## clean In₀.₅Ga₀.₅As(110), recoil ejection of Ga from the surface, kicked atom Ga (3 Ga-As bonds to the surface, height 0.84 Å below the highest atom), launched at 25° to the outward surface normal, azimuth random among open directions, cell area 1.46 nm², 0 K
r²SCAN molecular dynamics results
remark: not checked against measurements
estimated outward kinetic energy E_k retained by the gallium atom after ejection by a recoil of 7.027 eV: 0.07 eV
estimated outward kinetic energy E_k retained by the gallium atom after ejection by a recoil of 7.603 eV: 0.60 eV
estimated outward kinetic energy E_k retained by the gallium atom after ejection by a recoil of 9.368 eV: 2.03 eV